1. rutile NiF2 (P42/mnm), (101) surface, ending in F over Ni: r2SCAN+U surface energy γ 0.9 J m⁻²
2. La2Si3O9 (C2/m), (11-2) surface, ending in O over O and 2 O: r2SCAN surface energy γ 0.9 J m⁻²
3. ZnTa₂O₆ (Pbcn, no. 60), (131) surface plane, 2 O termination above O: r2SCAN surface energy γ 1.2 J m⁻²
4. SrAu₄Cd₂ (I4/mmm, no. 139), (211) surface plane, Au termination above Cd: r2SCAN surface energy γ 0.8 J m⁻²
5. SnNb(PO₄)₃ (R3c, no. 161), (11-20) surface plane, 4 O termination above P and 2 P: r2SCAN surface energy γ 1.4 J m⁻²
6. Sn2O3 (C2/m), (10-1) surface, ending in O over SnO: r2SCAN+rVV10 surface energy γ 0.5 J m⁻²
7. InOF (Fddd), (011) surface, ending in half a plane of F over O: r2SCAN surface energy γ 0.8 J m⁻²
8. SrMg₂P₂ (P-3m1, no. 164), (0001) surface plane, Mg termination above P: r2SCAN surface energy γ 0.8 J m⁻²
9. YbC2 (I4/mmm), (110) surface, ending in YbC2 over YbC2: r2SCAN surface energy γ 0.7 J m⁻²
10. Mg₃RhPd₂ (P4/mmm, no. 123), (100) surface plane, a half layer of Mg termination above RhPd₂: r2SCAN surface energy γ 1.7 J m⁻²
11. Ba₂Cu₂Cd₂S₅ (C2/m, no. 12), (001) surface plane, a half layer of S termination above S and Ba: r2SCAN surface energy γ 0.6 J m⁻²
12. Sr3Ga2O6 (I4/mmm), (101) surface, ending in GaO over O: r2SCAN surface energy γ 0.9 J m⁻²
13. Er₅NiPb₃ (P6₃/mcm, no. 193), (10-11) surface plane, a half layer of Er₂Ni termination above Pb: r2SCAN surface energy γ 1.2 J m⁻²
14. LaRhGe₂ (Cmcm, no. 63), (131) surface plane, Rh termination above Ge: r2SCAN surface energy γ 1.1 J m⁻²
15. HfIn (P4/mmm), (100) surface, ending in half a plane of In over Hf: r2SCAN surface energy γ 1.5 J m⁻²
16. Hg(NO₃)I (Pnma, no. 62), (013) surface plane, a half layer of I termination above a half layer of O, a half layer of O, a half layer of N, a half layer of O, a half layer of Hg, a half layer of Hg, a half layer of O, a half layer of N, a half layer of O, a half layer of O, a half layer of I and I: r2SCAN+rVV10 surface energy γ 0.2 J m⁻²
17. CH3O3PPb (R-3), (10-10) surface, ending in H (out of H2O) over H, HC (out of H3CPO), H, H, CO, O (out of HO), H2P (out of H2CP), Pb, O, HO (out of H2O) and CO: r2SCAN+rVV10 surface energy γ 0.2 J m⁻²
18. Ho₆Ni₂Sn (Immm, no. 71), (101) surface plane, a half layer of Sn termination above HoNi: r2SCAN surface energy γ 1.1 J m⁻²
19. rhombohedral CrBr₃, (01-15) surface plane, Br termination above Br: r2SCAN+U+rVV10 surface energy γ 0.3 J m⁻²
20. Li₆Nb₂O₇ (P-1, no. 2), (1-20) surface plane, Li termination above Li₄Nb₂O₇: r2SCAN surface energy γ 0.9 J m⁻²
21. TmPt2Si2 (I4/mmm), (101) surface, ending in half a plane of Tm over Pt: r2SCAN surface energy γ 1.4 J m⁻²
22. Cd₂Ge₂AsP₃ (C2, no. 5), (001) surface plane, a half layer of As termination above Cd: r2SCAN surface energy γ 0.8 J m⁻²
23. WMo₂O₆ (P4₂/mnm, no. 136), (001) surface plane, Mo termination above 2 O: r2SCAN+U surface energy γ 1.6 J m⁻²
24. Y₃SiS₂ (Immm, no. 71), (011) surface plane, a half layer of Y termination above S, Y and Si: r2SCAN surface energy γ 1.3 J m⁻²
25. Ru₂Ge₃ (Pbcn, no. 60), (010) surface plane, 2 Ge termination above 2 Ru: r2SCAN surface energy γ 2.2 J m⁻²
26. Ba2NiReO6 (Fm-3m), (110) surface, ending in 2 O over Ba2NiReO2: r2SCAN surface energy γ 0.9 J m⁻²
27. Sb₂SeS₂ (R-3m, no. 166), (10-14) surface plane, Sb termination above S: r2SCAN+rVV10 surface energy γ 0.3 J m⁻²
28. Ba₂MnSi₂O₇ (C2/c, no. 15), (010) surface plane, 2 Ba termination above 2 O: r2SCAN+U surface energy γ 0.8 J m⁻²
29. wurtz-stannite Cu₂MnSiS₄, (110) surface plane, MnS termination above CuS: r2SCAN surface energy γ 0.4 J m⁻²
30. Ti2Ir (I4/mmm), (110) surface, ending in Ti2Ir over Ti2Ir: r2SCAN surface energy γ 2.3 J m⁻²
31. distorted inverse spinel LiCuVO₄, (001) surface plane, a half layer of Li termination above 2 O: r2SCAN surface energy γ 0.5 J m⁻²
32. TiPtAl (P6₃/mmc, no. 194), (10-12) surface plane, PtAl termination above 2 Ti: r2SCAN surface energy γ 1.8 J m⁻²